| compound | case | functional | remark | piezoelectric charge coefficient (d33) [pm/V] | piezoelectric charge coefficient (d31) [pm/V] | piezoelectric charge coefficient (d15) [pm/V] | d33,f piezo coefficient of a clamped thin film (c-axis direction) [pm/V] |
|---|---|---|---|---|---|---|---|
| Gd-substituted wurtzite AlN (41.7% cation-site substitution) | zero stress, single Al28Gd20N48 SQS, monodomain state | LDA | the same calculation in r2SCAN+rVV10 missed its lab check | 22.5 | -10.3 | -7.8 | 10.04 |